First-principles data

compound  system  functional  remark  result
B2 ScIr  -  RPBE + Boltzmann transport with electron-phonon scattering  the same calculation in r2SCAN missed its lab check; may not be converged  phonon-limited resistivity at 295 K 3.39 μΩ cm; electron mean free path at 295 K, as ρλ over the phonon-limited resistivity 76.6 nm
clean Ir(111)  C atom (bonded to 3 H and C; C-C 1.52 Å) of intact adsorbed Ru(EtCp)2, coverage = 0.98/nm2  r²SCAN ΔSCF on r²SCAN+rVV10 geometries  its lab check passed, but had no case like this; partly dissociated, with a bond stretched by over 18%; at best metastable, as a reacted form is lower; the hole is probably overscreened in this small cell  core-level C 1s binding energy (from the Fermi level, calibrated to one measured line) 284.66 eV
β-Si3N4(0001) surface terminated with 6.0 NH2 and 6.0 NH per nm²  band of the antisymmetric Si-N stretch of NH bonded to two Si (mixed with the bend of NH bonded to two Si; motion of the slab's own bonds; 9 modes per cell), 1.5 nm² surface cell  rev-vdW-DF2  -  mean length of the stretching bonds 1.718 Å
dried amorphous SiO2, with strained, exposed Si and 1.4 free OH per nm²  reacted hexafluoroacetylacetone (enol) (split into C5HF6O2 (on Si) and H (on O)), coverage 0.69 per nm²  r²SCAN on r²SCAN+rVV10 geometries  one small patch, and a learned potential made the glass; the surface is metastable, as it has a lower form; other products may be lower  shift of the vacuum level by the adsorbate (relative to the adsorbate-free surface) -0.12 eV